Calculations on the (11-20) surface of CuPt-ordered InSb0.5As0.5 (film thickness 6.7 Å) with HSE06 hybrid DFT yield an ionization energy of 5.1 eV.
With DFT-LDA, we obtain for o-hafnium oxide [Pca21, #29] (remark: doubtful: it includes the strain energy of another functional's geometry) an energy of formation of -4.0 eV/atom. Measurements on HfO2 (phase not stated) find a formation enthalpy of -273.6 kcal/mol (298.15 K, combustion calorimetry).